DFT results

(001) slab of Hf0.5Zr0.5O2 in the polar orthorhombic Pca2_1 phase between the VO2 faces of shorted SrVO3(001) electrodes, 8 cation planes thick, ordered alloy, cubic perovskite SrVO3 strained to fit the film, abrupt single-domain model, polarization counted from cubic fluorite by RPBE on r²SCAN+rVV10 geometries (remark: not checked against measurements; the electrode is strained by up to 6.8%; an electrode reconstructed; sensitive to spin) → out-of-plane electric field in the film (negative if it opposes the polarization) 0.4 MV/cm